First-principles data

Within HSE06 ΔSCF on r2SCAN+rVV10 geometries, a surface Al atom (bonded to 3 N, and to C of the adsorbate; 1.8 Å below the adsorbate-free surface's top heavy atom) beside reacted InMe3 (split into C2H6In (on Al and F) and CH3 (on Al)) on (0001)-oriented AlN with three-quarters of a monolayer of fluorine atoms, referenced to the topmost aluminum layer (surface coverage 1.00 nm⁻²) (remark: its lab check passed, but had no case like this; the slab has an unscreened polarization field; the slab's own field lowers the top's lines by roughly 0.55 eV against the substrate's; other products may be lower) is found to have an Al 2p3/2 binding energy shift relative to the substrate peak of 0.40 eV.

A surface Al atom (bonded to 5 O, and to O of the adsorbate; 0.2 Å below the adsorbate-free surface's top heavy atom; Al-O 1.78 to 2.03 Å, Al-adsorbate O 1.81 Å) beside reacted acetylacetone (enol) (split into C5H7O2 (on Al) and H (on O)) on bare α-Al2O3(1-102) (coverage 0.82 per nm²) was studied in HSE06 ΔSCF on r2SCAN+rVV10 geometries (remark: other products may be lower), where its Al 2p3/2 binding energy shift relative to the substrate peak equals 0.35 eV.